Formula, Case, Theory, Remark, Oxygen-17 quadrupolar coupling C_Q [MHz]
"InGaZnO4 (amorphous, low density, 5.53 g/cm³)", "O atom (bonded to 1 In and 2 Ga; 3.89 Å from the defect) at an O vacancy holding one H (charge +1; as H on metal; the missing O was bonded to 3 In and 1 Zn; nearest metals In at 1.8 Å, In at 2.5 Å, In at 2.8 Å, In at 2.9 Å and Zn at 3.0 Å)", LAK on r²SCAN geometries, such values missed their lab check; a learned potential made the glass, 5.72
"In-Ga-Zn oxide (amorphous, 1:3:2 metal atomic ratio)", "O atom (bonded to 2 In and 2 Ga; 3.93 Å from the defect) at an O vacancy (charge +2; the missing O was bonded to 2 Ga and 1 Zn; nearest metals Ga at 2.3 Å, Zn at 2.7 Å, Ga at 3.2 Å, Ga at 3.4 Å and Zn at 3.5 Å)", LAK on r²SCAN geometries, such values missed their lab check; a learned potential made the glass, 2.73